formula, case, theory, remark, result
clean copper (111) surface, "reaction Mo(PhEt)2 → MoC8H10* + C8H10* (Mo(PhEt)2 = bis(ethylbenzene)molybdenum), cell footprint 1.48 nm²", optB88-vdW//r2SCAN+rVV10, not checked against measurements; a structure isn't fully relaxed, "reaction energy before product desorption, relative to the separated reactants, with the surface annealed -1.45 eV"
a-HfO₂ with a surface OH coverage of 6.7 per nm², "reaction O-[C3H9Si]* + InMe3 → O-InMe2* + [C3H9Si]Me (InMe3 = trimethylindium) at a full inhibitor layer of (dimethylamino)trimethylsilane (bound by SiMe3(NMe2) + H* → SiC3H9* + C2H7N; 2.5 per nm²), supercell area 1.19 nm², p_gas = 10 Pa", transition-state theory on r2SCAN+rVV10, "not checked against measurements; from a constrained structure, not a true saddle; one patch of a glass that a learned potential made; with estimated vibrations", "log10 of the pre-exponential factor for the reaction from the adsorbed state in s⁻¹ at 250 °C 13.2; log10 of the surface reaction rate constant relative to the adsorbed state, k in s⁻¹, T = 250 °C -3.9"
clean (100)-oriented TiN surface, "reaction [C6H6N]* + SiH3(NSi2H6) → NSi2H6* + [C6H6N]SiH3 at a full inhibitor layer of aniline (bound by aniline → C6H6N* + ½ H2; 4.5 per nm²), cell footprint 1.78 nm²", optB88-vdW//r2SCAN+rVV10, not checked against measurements; a higher saddle may lie on the way; other bonds change too; the top may be a constrained point on the way into the layer, ΔETS (vs. separated reactants) 2.54 eV
"Si(100)-(2×1), with one H on each dimer atom", "reaction C4H10O3P* + H2 → BuPO3H2 + H* at a full inhibitor layer of butylphosphonic acid (bound by BuPO3H2 + H* → PC4H10O3* + H2; 5.1 per nm²), 1.18 nm² cell, gas at 10 Pa", transition-state theory on HSE06-D3(BJ)//r2SCAN+rVV10, "r2SCAN+rVV10 missed its lab check on layers' densities and losses; an upper limit; from a constrained structure, not a true saddle; with estimated vibrations", "log10 of the net rate per site in s⁻¹ at 150 °C, for this reaction in the absence of competing ones -28.8; log10 of the net rate per site in s⁻¹ at 250 °C, for this reaction in the absence of competing ones -22.5; log10 of the net rate per site in s⁻¹ at 350 °C, for this reaction in the absence of competing ones -18.3; log10 of the net rate per site in s⁻¹ at 450 °C, for this reaction in the absence of competing ones -15.2"
unpassivated (111)-oriented CoSi₂ with a terminal Si-Co-Si trilayer, "reaction Hf(NMe2)4 → Hf(NMe2)3* + NMe2* (Hf(NMe2)4 = tetrakis(dimethylamido)hafnium) at a full inhibitor layer of butanethiol (bound by BuSH → C4H9S* + H*; 3.6 per nm²), less one molecule per cell,, supercell area 1.10 nm², p_gas = 10 Pa", transition-state theory on optB88-vdW//r2SCAN+rVV10, not checked against measurements; an unconfirmed saddle; with estimated vibrations, "log10 of the surface reaction rate constant relative to the adsorbed state, k in s⁻¹, T = 250 °C -9.9"
bare W(110), "dicarbonyl(methylcyclopentadienyl)(nitrosyl)molybdenum adsorbed on a full inhibitor layer of butanethiol (bound by BuSH → C4H9S* + ½ H2; 6.1 per nm²), 1.48 nm² cell", rev-vdW-DF2//r2SCAN+rVV10, not checked against measurements, ΔE_ads for the molecularly adsorbed state (negative = stable) -0.38 eV
"amorphous Si₃N₄ film surface with NH₂ and NH site densities of 4.3 and 4.3 nm⁻², respectively", "reaction N-H* + Hf(NMe2)4 → N-Hf(NMe2)3* + HNMe2 (Hf(NMe2)4 = tetrakis(dimethylamido)hafnium) at a full inhibitor layer of benzoic acid (bound by PhCOOH + NH2* → C7H5O2* + NH3; 4.3 per nm²), cell footprint 1.16 nm²", optB88-vdW//r2SCAN+rVV10, "not checked against measurements; from a constrained structure, not a true saddle; its edge-sharing tetrahedra may be unusually reactive; one patch of a glass that a learned potential made; the slab has a lower form", "ΔETS (vs. separated reactants) 7.39 eV; activation energy from the adsorbed state 8.40 eV; transition-state destabilization by the inhibitor (positive if raised), inhibited minus uninhibited surface at their respective best sites 8.33 eV"
clean ruthenium (0001) surface, "H2 adsorbed on a full inhibitor layer of (diethylamino)trimethylsilane (bound by SiMe3(NEt2) → SiC7H18N* + ½ H2; 1.9 per nm²), supercell area 1.57 nm², p_gas = 10 Pa", transition-state theory on r2SCAN+rVV10, this method missed its lab check on layers' densities and losses; includes a rearrangement of the surface; the adsorbed molecule has a nearly broken bond, "log10 of the equilibrium fractional coverage by the intact molecule at 250 °C, ignoring reactions -9.1"
a-SiO₂ with a surface OH coverage of 4.1 per nm², "reaction C2F3O2* + H2 → CF3COOH + H* at a full inhibitor layer of CF3COOH (bound by CF3COOH + OH* → C2O2F3* + H2O; 3.4 per nm²), cell footprint 1.45 nm²", optB88-vdW//r2SCAN+rVV10, r2SCAN+rVV10 missed its lab check on layers' densities and losses; one patch of a glass that a learned potential made; the slab has a lower form, "activation energy from the adsorbed state 1.97 eV; ΔETS (vs. separated reactants) 1.80 eV; reaction energy to the adsorbed products, relative to the separated reactants 0.56 eV; energy of the separated products relative to the separated reactants 1.10 eV; gaseous product desorption energy 0.53 eV"
clean molybdenum (110) surface, "(tert-butylimido)tris(dimethylamido)tantalum adsorbed on a full inhibitor layer of (dimethylamino)trimethylsilane (bound by SiMe3(NMe2) → SiC5H14N* + ½ H2; 2.0 per nm²), less one molecule per cell,, cell footprint 1.54 nm²", transition-state theory on r2SCAN+rVV10, not checked against measurements; with estimated vibrations, "molecular desorption activation energy from the local Arrhenius slope at 250 °C 2.71 eV; log10 A (s⁻¹), molecular desorption, 250 °C 23.2; log10 of the first-order rate constant for molecular desorption in s⁻¹ at 150 °C -9.1; log10 of the first-order rate constant for molecular desorption in s⁻¹ at 250 °C -2.9; log10 of the first-order rate constant for molecular desorption in s⁻¹ at 350 °C 1.3"
amorphous MoO3 with 4.1 OH per nm² (a model of molybdenum's native oxide), "reaction O-H* + MoO2Cl2 → O-MoO2Cl* + HCl at a full inhibitor layer of acetic acid (bound by AcOH + OH* → C2H3O2* + H2O; 4.1 per nm²), less one molecule per cell,, 1.46 nm² cell, gas at 10 Pa", transition-state theory on HSE06-D3(BJ)//r2SCAN+rVV10, "not checked against measurements; a structure isn't fully relaxed; from a constrained structure, not a true saddle; one patch of a glass that a learned potential made; the reference layer relaxed to a lower form; with estimated vibrations", "Arrhenius activation energy for reaction from the adsorbed state (400 °C) 0.32 eV; log10 of the surface reaction rate constant relative to the adsorbed state, k in s⁻¹, T = 400 °C 10.8; lg of the reactive collision probability at the surface at 400 °C -2.5"
"amorphous WO₃ with 4.1 OH·nm⁻² representing the native oxide on tungsten, following the surface reaction O-H* + MoOF₄ → O-MoOF₃* + HF", "reaction MoOF3* + H2 → MoHF3(OH)*, supercell area 1.46 nm², p_gas = 10 Pa", transition-state theory on rev-vdW-DF2//r2SCAN+rVV10, "not checked against measurements; from a constrained structure, not a true saddle; one patch of a glass that a learned potential made; the precursor's own reaction is doubtful; the product can fall back, so it assumes a further step that takes 1 s; with estimated vibrations", "log10 of the net rate per site in s⁻¹ at 150 °C, for this reaction in the absence of competing ones -22.8; log10 of the net rate per site in s⁻¹ at 250 °C, for this reaction in the absence of competing ones -20.6; log10 of the net rate per site in s⁻¹ at 350 °C, for this reaction in the absence of competing ones -19.2; log10 of the net rate per site in s⁻¹ at 450 °C, for this reaction in the absence of competing ones -18.1"
amorphous Al₂O₃ with 7.2 OH per nm² after the reaction O-H* + Ru(EtCp)(dmpd) → O-Ru(EtCp)* + Hdmpd, "H2 adsorbed, supercell area 1.11 nm², p_gas = 10 Pa", transition-state theory on rev-vdW-DF2//r2SCAN+rVV10, not checked against measurements; a bond of the adsorbed molecule is much longer than in the gas; one patch of a glass that a learned potential made; the slab has a lower form, "log10 of the equilibrium fractional coverage by the intact molecule at 250 °C, ignoring reactions -9.9"
"wurtzite CoO(0001) with 5.7 bridging OH per nm² (a model of cobalt's native oxide), carrying the product of Ru(dmbd)(CO)3 → Ru(dmbd)(CO)2* + CO", "reaction Ru(dmbd)(CO)2* + H2 → Ru(dmbd)(CO)2(H2) (which leaves the surface), cell footprint 1.40 nm²", r2SCAN+rVV10, -, atoms-in-molecules (AIM) charge of the reacting O atom at the transition state -1.22 e; atoms-in-molecules (AIM) charge of the reacting Ru atom at the transition state 0.80 e
"hydroxylated monoclinic ZrO2(-111), with 4.5 bridging OH per nm², carrying the product of Ru(C6H6)(chd) → Ru(C6H6)* + chd", "H2 adsorbed, cell footprint 1.33 nm²", HSE06-D3(BJ)//r2SCAN+rVV10, not checked against measurements, ΔE_ads for the molecularly adsorbed state (negative = stable) -0.19 eV
clean platinum (111) surface, "reaction MoO2Cl2 → MoO2Cl* + Cl* at a full inhibitor layer of acetic acid (bound by AcOH → C2H3O2* + ½ H2; 7.2 per nm²), less one molecule per cell,, supercell area 1.67 nm², p_gas = 10 Pa", transition-state theory on optB88-vdW//r2SCAN+rVV10, "not checked against measurements; an inhibitor lifts off the surface, over an unknown barrier; from a constrained structure, not a true saddle; includes a rearrangement of the surface; the inhibitors move aside, over an unknown barrier; the top may be a constrained point on the way into the layer; with estimated vibrations", "Arrhenius activation energy for reaction from the adsorbed state (400 °C) 0.23 eV; log10 of the surface reaction rate constant relative to the adsorbed state, k in s⁻¹, T = 400 °C 10.9; base-10 logarithm of the reverse rate coefficient in s⁻¹ at 400 °C 11.6; log10(forward TOF / s⁻¹) at 400 °C, without the back reaction 3.5"
Si₀.₅Ge₀.₅(100)-(2×1):H (1 H per dimer atom), "reaction Si-H* + SiH3Cl → Si-SiH3* + HCl, supercell area 1.22 nm², p_gas = 10 Pa", transition-state theory on ωB97M-V//r2SCAN+rVV10, r2SCAN+rVV10 missed its lab check on sticking probabilities; one random arrangement of the alloy; with estimated vibrations, "log10 of the surface reaction rate constant relative to the adsorbed state, k in s⁻¹, T = 250 °C -6.0"